Computed values

According to RPBE//r2SCAN+rVV10, the reaction O-Sn(OMe)3* + NH3 → O-Sn(NH2)(OMe)2* + MeOH (co-reactant's ligand exchange; following O-H* + Sn(OMe)4 → O-Sn(OMe)3* + MeOH; the grafted Sn is bonded to one O and one OH of the surface) on hydroxylated α-cristobalite SiO₂(101) (single silanols, 4.9 OH/nm²) (1.63 nm² surface cell) (remark: not checked against measurements) has an energy of adsorption of the unreacted species (exothermic taken as negative) of -0.55 eV, a net energy change from isolated reactants to isolated products of 0.10 eV, a final-state energy with the by-product desorbed, referenced to the isolated reactants (best site found) of -0.12 eV, a pre-desorption reaction energy E_rxn (vs. separated reactants) of -0.13 eV and a volatile by-product desorption energy of 0.23 eV. According to HSE06-D3(BJ)//r2SCAN+rVV10, the etch step (*Ge)GeH2(OH) + HCl(g) → *GeH + GeH2Cl(OH)(g) (HCl breaking the last Ge-Ge back bond) on Ge(111), with one H on each top Ge atom (1.25 nm² cell) (remark: not checked against measurements) has an adsorption energy of the pre-reaction complex (negative if exothermic) of -0.42 eV, a net energy change from isolated reactants to isolated products of -0.04 eV, an energy change on forming the adsorbed products from the separated reactants of -0.36 eV and a desorption energy E_des of the volatile product of 0.32 eV. At the HSE06-D3(BJ)//r2SCAN+rVV10 level, the reaction N-SiMe(NMe2)2* + NH3 → N-SiMe(NH2)(NMe2)* + HNMe2 (co-reactant's ligand exchange; following N-H* + SiMe(NMe2)3 → N-SiMe(NMe2)2* + HNMe2; the grafted Si is bonded to one NH of the surface) on (0001) surface of β-Si₃N₄ covered with NH₂ (6.0 nm⁻²) and NH (6.0 nm⁻²) (1.50 nm² surface cell) (remark: not checked against measurements) shows an energy of adsorption of the unreacted species (exothermic taken as negative) of -0.39 eV, a net energy change from isolated reactants to isolated products of 0.02 eV, a pre-desorption reaction energy E_rxn (vs. separated reactants) of -0.35 eV and a volatile by-product desorption energy of 0.37 eV. At the rev-vdW-DF2//r2SCAN+rVV10 level, the etch step (*Si)2(*SiH)Si(NH2) + HBr(g) → (*Si)(*SiH)SiBr(NH2) + *SiH (HBr breaking the Si-Si back bond) on NH₂/H-terminated Si(100)-(2×1) (one of each per dimer, all NH₂ on one side of the row) (1.18 nm² supercell) (remark: not checked against measurements; a proton is already shared or passed in the adsorbed state) shows an adsorption energy of the pre-reaction complex (negative if exothermic) of -1.06 eV.